Computed values

According to r²SCAN+rVV10, a surface O atom (bonded to 3 Zr; 1.8 Å below the surface's top heavy atom; one of 3 alike) of monoclinic ZrO2(-111) hydroxylated to 4.5 bridged OH groups/nm² has a shortest bond length O-Zr of 2.05 Å and a longest bond length O-Zr of 2.15 Å.